NiCl(H2O)5⁺ (aq), octahedral, triplet / ωB97M-V/SMD//B3LYP-D4 with no outer waters / IAO charge on Ni 1.36 e / IAO charge on the Cl ligand -0.79 e / mean IAO fragment charge per aquo ligand 0.09 e / partial charge on the most positive H atom from intrinsic atomic orbital analysis 0.434 e / atomic spin population of nickel 1.77
dication [Ni(C10H8N2)(H2O)4]²⁺ in water, octahedral, triplet, ligand bound by 2 ring N; ligand, in any protonation state: 2,2′-bipyridine / ωB97M-V/SMD//B3LYP-D4 with no outer waters / IAO charge on Ni 1.36 e / intrinsic atomic orbital charge on the 2,2′-bipyridine ligand 0.26 e / mean IAO fragment charge per aquo ligand 0.09 e / partial charge on the most positive H atom from intrinsic atomic orbital analysis 0.433 e / atomic spin population of nickel 1.74
dication [Ni(CH5N)(H2O)5]²⁺ in water, octahedral, triplet, ligand bound by 1 amine N; ligand, in any protonation state: methylamine / ωB97M-V/SMD//B3LYP-D4 with no outer waters / IAO charge on Ni 1.39 e / intrinsic atomic orbital charge on the methylamine ligand 0.15 e / mean IAO fragment charge per aquo ligand 0.09 e / partial charge on the most positive H atom from intrinsic atomic orbital analysis 0.434 e / atomic spin population of nickel 1.76
Ni(SO4)(OH)(H2O)4⁻ (aq), octahedral, triplet, ligand bound by 1 sulfuryl O; ligand, in any protonation state: sulfate / ωB97M-V/SMD//B3LYP-D4 with no outer waters / IAO charge on Ni 1.38 e / IAO-derived net charge of bound SO4 -1.70 e / mean IAO fragment charge per aquo ligand 0.03 e / hydroxide ligand IAO charge -0.77 e / partial charge on the most positive H atom from intrinsic atomic orbital analysis 0.428 e / atomic spin population of nickel 1.77
aqueous [Ni(CHN4)(H2O)5]⁺, octahedral, triplet, ligand bound by 1 ring N; ligand, in any protonation state: tetrazolate / ωB97M-V/SMD//B3LYP-D4 with no outer waters / IAO charge on Ni 1.39 e / intrinsic atomic orbital charge on the tetrazolate ligand -0.78 e / mean IAO fragment charge per aquo ligand 0.08 e / partial charge on the most positive H atom from intrinsic atomic orbital analysis 0.435 e / atomic spin population of nickel 1.76
Ni(C2H3O3)(H2O)4⁺ (aq), octahedral, triplet, ligand bound by 1 alcohol OH and 1 carboxyl O, protonated at coordinated alcohol O; ligand, in any protonation state: glycolate / ωB97M-V/SMD//B3LYP-D4 with no outer waters / IAO charge on Ni 1.40 e / intrinsic atomic orbital charge on the glycolate ligand -0.77 e / mean IAO fragment charge per aquo ligand 0.09 e / partial charge on the most positive H atom from intrinsic atomic orbital analysis 0.435 e / atomic spin population of nickel 1.78
aqueous [Ni(NO3)2(H2O)4], octahedral, triplet, ligand bound by 2 O; ligand, in any protonation state: nitrate / ωB97M-V/SMD//B3LYP-D4 with no outer waters / IAO charge on Ni 1.40 e / average NO3 ligand charge (IAO) -0.84 e / mean IAO fragment charge per aquo ligand 0.07 e / partial charge on the most positive H atom from intrinsic atomic orbital analysis 0.435 e / atomic spin population of nickel 1.78
aqueous [Ni(C6H6O7)(H2O)3], octahedral, triplet, ligand bound by 1 alcohol OH and 2 carboxyl O, protonated at carboxyl O and coordinated alcohol O; ligand, in any protonation state: citrate / ωB97M-V/SMD//B3LYP-D4 with no outer waters / IAO charge on Ni 1.38 e / intrinsic atomic orbital charge on the citrate ligand -1.65 e / mean IAO fragment charge per aquo ligand 0.09 e / partial charge on the most positive H atom from intrinsic atomic orbital analysis 0.434 e / atomic spin population of nickel 1.76